Q: What does DFT-r2SCAN give for Ni12Si6Sr in R-3m, No. 166?
A: The number of electrons in occupied 3d states per Ni atom is 8.9, the E_F-referenced center of mass of the occupied Ni 3d partial DOS is -2.33 eV, the number of electrons in occupied 3p states per Si atom is 3.1 and the E_F-referenced center of mass of the occupied Si 3p partial DOS is -4.51 eV.

Task: estimate the DFT-r2SCAN result for B2BaO4 in R-3c, No. 167.
Answer: number of electrons in occupied 5p states per Ba atom 5.9, occupied Ba 5p band centre relative to the VBM -9.95 eV, number of electrons in occupied 2p states per B atom 1.1, occupied B 2p band centre relative to the VBM -4.68 eV, number of electrons in occupied 2p states per O atom 5.0 and occupied O 2p band centre relative to the VBM -2.64 eV

Task: estimate the r²SCAN+U result for O5PRbV in P212121, No. 19.
Answer: number of electrons in occupied 2p states per O atom 4.9 and occupied O 2p band centre relative to the VBM -3.94 eV

Task: estimate the r²SCAN+U result for MgCdMnCl6 in P42nm.
Answer: number of electrons in occupied 4d states per Cd atom 10, occupied Cd 4d band centre relative to the VBM -7.04 eV, number of electrons in occupied 3d states per Mn atom 5.2, occupied Mn 3d band centre relative to the VBM -2.57 eV, number of electrons in occupied 3p states per Cl atom 5.7 and occupied Cl 3p band centre relative to the VBM -2.02 eV

Q: What does r²SCAN+U give for O9P3V in P212121, No. 19?
A: The number of electrons in occupied 3d states per V atom is 3.0, the occupied V 3d band centre relative to the VBM is -2.10 eV, the number of electrons in occupied 3p states per P atom is 1.0, the occupied P 3p band centre relative to the VBM is -7.11 eV, the number of electrons in occupied 2p states per O atom is 4.9 and the occupied O 2p band centre relative to the VBM is -4.60 eV.

Q: What does DFT-r2SCAN give for BCo4Tm in P6/mmm, No. 191?
A: The number of electrons in occupied 5d states per Tm atom is 2.3, the E_F-referenced center of mass of the occupied Tm 5d partial DOS is -2.93 eV, the number of electrons in occupied 3d states per Co atom is 7.8, the E_F-referenced center of mass of the occupied Co 3d partial DOS is -2.51 eV, the number of electrons in occupied 2p states per B atom is 2.7 and the E_F-referenced center of mass of the occupied B 2p partial DOS is -4.30 eV.

Task: estimate the r²SCAN+rVV10 result for C12H11CdN5O6 in P-1, No. 2.
Answer: number of electrons in occupied 2p states per N atom 2.9, occupied N 2p band centre relative to the VBM -5.04 eV, number of electrons in occupied 1s states per H atom 0.7 and occupied H 1s band centre relative to the VBM -5.60 eV

Task: estimate the r²SCAN+U+rVV10 result for Cl6CoKSc in C2, No. 5.
Answer: number of electrons in occupied 3p states per K atom 6.0, occupied K 3p band centre relative to the VBM -11.33 eV, number of electrons in occupied 3d states per Co atom 7.2, occupied Co 3d band centre relative to the VBM -2.67 eV, number of electrons in occupied 3d states per Sc atom 1.5 and number of electrons in occupied 3p states per Cl atom 5.6